Computed values

transition-state theory on rev-vdW-DF2//r²SCAN+rVV10 (no better than guessing on published processes) run on pristine W(110) against a methylated amorphous SiO2 model of SiOCH bearing 2.8 Si-CH3 and 1.4 OH groups per nm², initial uptake of bis(ethylcyclopentadienyl)ruthenium after the inhibitor acetic acid (100 Pa; a layer with a one-molecule gap in each cell wherever it stays, which leaves SiOCH with none), precursor gas at 10 Pa (remark: this method missed its lab check on sticking probabilities; first steps on ideal surfaces, not a film's selectivity; one patch of a glass that a learned potential made; the limits are for a further step that takes 1 s or no time; the slab may have a lower form; this approach missed its lab check on selectivity; uptake on SiOCH may be too high; uptake on W(110) is rough) finished: lower limit of the common logarithm of the W(110)-to-SiOCH uptake-rate ratio at 150 °C = -2.2, upper limit of log10(R_W(110)/R_SiOCH) for uptake at 150 °C = 0.7